{"compound": "monolayer PdS2/Nb2CS2 interface", "method": "r²SCAN+rVV10 with HSE06 band edges", "remark": "this method failed a lab check: a barrier's change between two contacts, against spectra", "Schottky barrier height for electrons [eV]": 1.50, "Schottky barrier height for holes [eV]": 0.737}
{"compound": "a-Lu2O3/GaN stack", "method": "r²SCAN with hybrid band edges", "remark": "a learned potential made the glass; this method failed a lab check: barrier for electrons", "electron tunneling barrier [eV]": 1.24}
{"compound": "film of face-centered cubic Ag (100) on cubic SrS (100), coincidence cell 2", "method": "r²SCAN+rVV10 with HSE06 band edges", "remark": "this method failed a lab check: a barrier's change between two metals on one substrate", "Schottky barrier height for electrons [eV]": 1.06, "Schottky barrier height for holes [eV]": 2.35}
{"compound": "CoSi2 on AlP(110)", "method": "r²SCAN with HSE06 band edges", "remark": "this method failed a lab check: a barrier's change between two contacts on one III–V crystal; this method failed a lab check: a barrier's change between two nitrides or other such compounds on Si or Ge", "Schottky barrier height for electrons [eV]": 0.833, "Schottky barrier height for holes [eV]": 1.42}
{"compound": "film of monoclinic ZrTe3 (001) on monoclinic MgV2O6 (001)", "method": "r²SCAN+rVV10 with HSE06 band edges", "remark": "this method failed a lab check: a barrier's change between two metals on one substrate", "Schottky barrier height for electrons [eV]": 1.12, "Schottky barrier height for holes [eV]": 2.86}
{"compound": "film of cubic AuZn (111) on trigonal BaMg2As2 (0001)", "method": "r²SCAN+rVV10 with HSE06 band edges", "remark": "this method failed a lab check: a barrier's change between two metals on one substrate", "Schottky barrier height for electrons [eV]": 0.830, "Schottky barrier height for holes [eV]": 0.743}
{"compound": "Y5Ge3–Si (001) interface", "method": "r²SCAN with HSE06 band edges", "Schottky barrier height for electrons [eV]": 0.0582, "Schottky barrier height for holes [eV]": 1.06}
{"compound": "monolayer WSSe (Se side down)/PdTe2 interface", "method": "r²SCAN+rVV10 with HSE06 band edges", "remark": "this method failed a lab check: a barrier's change between two contacts, against spectra", "Schottky barrier height for electrons [eV]": 1.37, "Schottky barrier height for holes [eV]": 0.565}
{"compound": "P63/mmc Ti2AlN(0001) on Fm-3m MgO(100)", "method": "r²SCAN+rVV10 with HSE06 band edges", "remark": "this method failed a lab check: a barrier's change between two metals on one substrate", "Schottky barrier height for electrons [eV]": 2.52, "Schottky barrier height for holes [eV]": 4.17}
{"compound": "P63/mmc Ti2AlN(0001) on P63/mmc MoS2(0001)", "method": "r²SCAN+rVV10 with HSE06 band edges", "remark": "this method failed a lab check: a barrier's change between two metals on one substrate", "Schottky barrier height for electrons [eV]": 0.767, "Schottky barrier height for holes [eV]": 0.679}
{"compound": "Fm-3m Co(110) on Pm-3m SrZrO3(110)", "method": "r²SCAN+rVV10 with HSE06 band edges", "remark": "this method failed a lab check: a barrier's change between two metals on one substrate", "Schottky barrier height for electrons [eV]": 1.19, "Schottky barrier height for holes [eV]": 3.66}
{"compound": "V5Si3 on Si(110)", "method": "r²SCAN with HSE06 band edges", "Schottky barrier height for electrons [eV]": 0.538, "Schottky barrier height for holes [eV]": 0.581}